* Be1 Cd1 P4 Si2 in I-4, Rh<sub>Be</sub>: the study of a defect in HSE06 (with r²SCAN's lattice and size correction) HSE06 donor ionization energy 1.61 eV, defect acceptor charge transition level (CTL) relative to E<sub>V</sub> from the HSE06 hybrid functional 1.17 eV, distance of the deepest charge transition level from the closer band edge, calculated with HSE06 0.89 eV
* O12 Sc4 Ti3 in P-1, Li<sub>i</sub>: the study of a defect in HSE06 (with r²SCAN's lattice and size correction) HSE06 donor ionization energy 0.91 eV, distance of the deepest charge transition level from the closer band edge, calculated with HSE06 0.91 eV
* ordered ZnGe<sub>0.5</sub>Si<sub>0.5</sub>N<sub>2</sub> in P2<sub>1</sub>, vanadium dopant on a zinc site: the study of a defect in HSE06 (with r²SCAN's lattice and size correction) HSE06 donor ionization energy 1.10 eV, distance of the deepest charge transition level from the closer band edge, calculated with HSE06 1.10 eV
* Dy2O3 in Ia-3, Mo on Dy's site: the study of a defect in HSE06 (with r²SCAN's lattice and size correction) (remark: 4f levels left out) HSE06 donor ionization energy 1.90 eV, defect acceptor charge transition level (CTL) relative to E<sub>V</sub> from the HSE06 hybrid functional 5.05 eV, distance of the deepest charge transition level from the closer band edge, calculated with HSE06 2.74 eV